Computed values

## NaLa5Mg4W4O24 (space group Cm)
MPB, on r2SCAN with the gap of HSE06 results
minimum wavelength for anomalous GVD in a waveguide: 623 nm

## CuAsSe2 (space group Pnma)
MPB, on r2SCAN with the gap of HSE06 results
minimum wavelength for anomalous GVD in a waveguide: 1265 nm

## chalcopyrite CuGaTe2 (space group I-42d)
MPB, on r2SCAN+rVV10 with the gap of HSE06 results
minimum wavelength for anomalous GVD in a waveguide: 1041 nm

## Hg2CdS3 (space group Cc)
MPB, on r2SCAN+rVV10 with the gap of HSE06 results
minimum wavelength for anomalous GVD in a waveguide: 1778 nm

## ordered Sn0.75Ge0.25O2 (space group P3221), gap: HSE06
MPB, on r2SCAN with the gap of HSE06 results
minimum wavelength for anomalous GVD in a waveguide: 812 nm

## Y3InO6 (space group Ia-3)
MPB, on r2SCAN with the gap of HSE06 results
minimum wavelength for anomalous GVD in a waveguide: 632 nm

## NaGaW2O8 (space group C2/c)
MPB, on r2SCAN with the gap of HSE06 results
minimum wavelength for anomalous GVD in a waveguide: 651 nm

## In5As3S3 (space group Cm)
MPB, on r2SCAN+rVV10 with the gap of HSE06 results
minimum wavelength for anomalous GVD in a waveguide: 1056 nm